Q: What does PBEsol give for tetragonal InGa3P2Sb2 in P-4m2 (ε_biax = -3% in the (001) plane)?
A: The lowest ω_opt(Γ) (< 0 if imaginary) is 43.11 cm-1.

Q: What does BEEF-vdW give for tetragonal BaYSe2F in P4/mmm?
A: The lowest ω_opt(Γ) (< 0 if imaginary) is 45.36 cm-1.

Task: estimate the r2SCAN result for monoclinic CdZn2Te3 in Cc ((001)-plane biaxial strain: +1.5%, cell clamped out of plane).
Answer: lowest ω_opt(Γ) (< 0 if imaginary) 38.17 cm-1, mean high-frequency relative permittivity 7.853 and isotropically averaged refractive index n(λ → ∞) 2.802

Task: estimate the BEEF-vdW result for La2ZnO4 in I4/mmm.
Answer: lowest ω_opt(Γ) (< 0 if imaginary) 104.1 cm-1

Q: What does PET-OMAD-S (machine-learned potential) give for tetragonal ZnInSn in P4/nmm?
A: The lowest ω_opt(Γ) (< 0 if imaginary) is 24.60 cm-1.

Task: estimate the PBEsol result for orthorhombic Cu2GeS3 in Imm2.
Answer: lowest ω_opt(Γ) (< 0 if imaginary) 68.02 cm-1, orientation-averaged phonon thermal conductivity at 300 K 9.506 W/mK and Tr(κL)/3 at 300 K with zero isotopic mass variance 9.628 W/mK
Experimentally, Cu2GeS3 (high-temperature modification, F-43m) has a thermal conductivity of 1.2 W/(m K) (sample with excess chalcogen).

Q: What does r2SCAN give for trigonal Sn5Ge4Si3 in P3m1?
A: The lowest ω_opt(Γ) (< 0 if imaginary) is 29.75 cm-1.

Task: estimate the r²SCAN+D3(BJ)-ATM result for Cu2InAlS4 in I-42m.
Answer: lowest ω_opt(Γ) (< 0 if imaginary) 72.83 cm-1

Q: What does PBEsol give for rhombohedral Ca2BN2H in R-3m?
A: The lowest ω_opt(Γ) (< 0 if imaginary) is 74.58 cm-1, the mean high-frequency relative permittivity is 3.875, the isotropically averaged refractive index n(λ → ∞) is 1.968 and the Δn (ne − no) is 0.077.

Task: estimate the PBEsol result for cubic Mg4ZnCd3Ga4 in P-43m.
Answer: lowest ω_opt(Γ) (< 0 if imaginary) 53.58 cm-1

Task: estimate the PBEsol result for rhombohedral LiNbO3 in R3c (ε_biax = -0.5% in the (0001) plane).
Answer: lowest ω_opt(Γ) (< 0 if imaginary) 151.4 cm-1, orientation-averaged phonon thermal conductivity at 300 K 4.510 W/mK, κ_lat ⊥ c at 300 K 4.105 W/mK, c-axis component of the lattice thermal conductivity tensor at 300 K 5.319 W/mK and Tr(κL)/3 at 300 K with zero isotopic mass variance 4.518 W/mK
As measured, unstrained LiNbO3 (R3c) has a thermal conductivity of 4.5 W/(m K) (single crystal, in the basal plane, 300 K) and a thermal conductivity of 4.4 W/(m K) (single crystal, along c, 300 K). As measured, unstrained LiNbO3 (trigonal, R3c) has a thermal conductivity of 4.2 W/(m K) (298 K).

Q: What does HSE06 give for rhombohedral Cs4BeAs2 in R-3m (at the lattice parameters of Cs4BeP2)?
A: The lowest ω_opt(Γ) (< 0 if imaginary) is 30.56 cm-1.

Q: What does PBEsol give for cubic NbCoNiAl in F-43m (at a pressure of 6 GPa)?
A: The lowest ω_opt(Γ) (< 0 if imaginary) is 112.5 cm-1.

Task: estimate the r²SCAN+D3(BJ) result for monoclinic SnWMoS6 in Cm (under uniaxial strain of -1% in the [010] direction).
Answer: lowest ω_opt(Γ) (< 0 if imaginary) 43.53 cm-1

Task: estimate the HISS result for BeHg3S4 in I-42m.
Answer: lowest ω_opt(Γ) (< 0 if imaginary) 37.20 cm-1

Q: What does PBEsol give for rhombohedral LiThNS in R-3m?
A: The lowest ω_opt(Γ) (< 0 if imaginary) is 92.03 cm-1, the mean high-frequency relative permittivity is 6.426, the isotropically averaged refractive index n(λ → ∞) is 2.535 and the Δn (ne − no) is -0.119.

Q: What does PBEsol give for galena (PbS) in Fm-3m (-1% biaxial strain in the (111) plane)?
A: The lowest ω_opt(Γ) (< 0 if imaginary) is 71.06 cm-1.

Q: What does MACE-MPA-0 (machine-learned potential) give for trigonal RbScMgBr6 in P312?
A: The lowest ω_opt(Γ) (< 0 if imaginary) is 34.65 cm-1.

Task: estimate the r2SCAN result for tetragonal YAu4 in I4/mmm.
Answer: lowest ω_opt(Γ) (< 0 if imaginary) -27.27 cm-1

Task: estimate the PBEsol result for orthorhombic Ca2SnTe3 in Immm (under uniaxial strain of -1% in the [010] direction).
Answer: lowest ω_opt(Γ) (< 0 if imaginary) 52.75 cm-1

Q: What does PBEsol give for trigonal KIrSe2 in P-3m1?
A: The lowest ω_opt(Γ) (< 0 if imaginary) is 95.33 cm-1.

Q: What does r²SCAN+D3(BJ)-ATM give for BaSrTe2 in R-3m (+3% uniaxial strain along [11-20])?
A: The lowest ω_opt(Γ) (< 0 if imaginary) is 78.26 cm-1, the mean high-frequency relative permittivity is 5.364 and the isotropically averaged refractive index n(λ → ∞) is 2.316.

Task: estimate the r2SCAN result for D019 Ni3Sn (ε_biax = +0.8% in the (10-10) plane).
Answer: lowest ω_opt(Γ) (< 0 if imaginary) 101.7 cm-1

Task: estimate the r2SCAN result for trigonal KScCdF6 in P312.
Answer: lowest ω_opt(Γ) (< 0 if imaginary) 63.54 cm-1